DFT results

| Compound | Case | Method | Remark | Highest hydrogen mode frequency, harmonic [cm⁻¹] | Bader charge on H [e] |
|---|---|---|---|---|---|
| V_O containing one H in a-InGaZnO$_4$ | q = -1, H–In = 1.72 and 2.12 Å, nearest O at 2.83 Å from H | r²SCAN | a learned potential made the glass; this method's wavenumbers just missed their lab check | 1799 | -0.38 |
| H_i defect in amorphous In-Ga-Zn oxide, cation ratio In:Ga:Zn = 2:3:1 | q = -1, H–In = 1.90 and 1.97 Å, nearest O at 2.48 Å from H | r²SCAN | a learned potential made the glass; this method's wavenumbers just missed their lab check | 1279 | -0.43 |